Calculated properties

## beta-Ga₂O₃ (space group C2/m, no. 12), Fᵢ center, [defect] = 1×10²⁰ cm⁻³, q = -1, ignoring scattering from mobile carriers
r2SCAN + T-matrix and Boltzmann transport results
remark: this method missed its lab check on dopants that give free carriers; the defect's scattering is probably a little low
average rate of phonon scattering by defects at 1.5 THz: 1.4 ns⁻¹
average rate of phonon scattering by defects at 2 THz: 6.5 ns⁻¹
average rate of phonon scattering by defects at 3 THz: 36 ns⁻¹
average rate of phonon scattering by defects at 4 THz: 85 ns⁻¹
average rate of phonon scattering by defects at 6 THz: 87 ns⁻¹

## GaN, Pb_Ga center, [defect] = 1×10²⁰ cm⁻³, q = +1, ignoring scattering from mobile carriers
PBEsol (partly with r2SCAN force constants) + T-matrix and Boltzmann transport results
remark: the same calculation in r2SCAN missed its lab check on dopants that give free carriers; the defect's scattering is probably a little low; from a small supercell, whose images affect the defect strongly
average rate of phonon scattering by defects at 1 THz: 0.28 ns⁻¹
average rate of phonon scattering by defects at 1.5 THz: 2.2 ns⁻¹
average rate of phonon scattering by defects at 2 THz: 15 ns⁻¹
average rate of phonon scattering by defects at 3 THz: 200 ns⁻¹
average rate of phonon scattering by defects at 4 THz: 46 ns⁻¹
average rate of phonon scattering by defects at 6 THz: 39 ns⁻¹